Simulation summary

With r²SCAN, we obtain for neutral V_Zr in Hf3Zr3GaBi2 in P-62m (27-atom simulation cell) a mean density of states in a window of roughly ±0.4 eV centred on EF of 0.546 states/eV per atom. Calculations on Hf6PtSn in Pm-3 with r2SCAN+SOC yield a mean density of states in a window of roughly ±0.4 eV centred on EF of 0.885 states/eV per atom. Calculations on neutral V_P (site 4 of 6) in In5GaP6 in Cm (36-site supercell, all Δμ = 0 relative to the elemental phases) with LDA (remark: doubtful: it includes the strain energy of another functional's geometry) yield an energy of formation of 2.93 eV. With HSE06, we obtain for YVO4 (yttrium vanadate) in C2/c a calculated widest DOS gap near the Fermi level EF of 4.345 eV and a calculated HOMO-LUMO gap of 4.345 eV. As measured, YVO4 (I41/amd) has a band gap of 3.8 eV. With r2SCAN+D3(BJ), we obtain for Bi substituting for Se (site 3 of 4) in Cd5HgSe6 in R3 (1 in 12) a total magnetic moment per cell of 1 μ_B and a max. atomic spin moment ms of 0.294 μ_B. With optB86b-vdW, we obtain for the (100) Pd5Au2Zn2 surface in C2/m (slab thickness = 11.2 Å) (remark: doubtful: it includes the strain energy of another functional's geometry) an E_surf of 1.66 J/m². With HSE06, we obtain for In substituting for Si (site 1 of 5) in VCo2NiSi5 in P3m1 (1 in 20) an energy of substitution of 1.74 eV. With BEEF-vdW, we obtain for neutral V_Ga (site 2 of 2) in Cu11Ga3 in Pm (28-atom simulation cell) a mean density of states in a window of roughly ±0.4 eV centred on EF of 0.297 states/eV per atom. With PBEsol, we obtain for ordered Hg0.5Zn0.5S in Pna2_1 (remark: without LO-TO splitting) a highest-frequency Γ mode without LO–TO splitting of 322 cm^-1. With PET-MAD-S 1.6 (machine-learned potential), we obtain for the (001) Ca3IrSn3 surface in C2/m (slab thickness = 14.3 Å) an E_surf of 0.74 J/m². With BEEF-vdW, we obtain for the (11-20) Ba2AuN surface in R3m (slab thickness = 7.9 Å) (remark: doubtful: it includes the strain energy of another functional's geometry) an E_surf of 0.32 J/m². Calculations on Hf2ZrCo in Cmc2_1 with HSE06 yield a mean density of states in a window of roughly ±0.4 eV centred on EF of 0.839 states/eV per atom and a ΔH_mix relative to Zr3Co (Cmcm) and Hf3Co (Cmcm) of -0.629 meV per atom.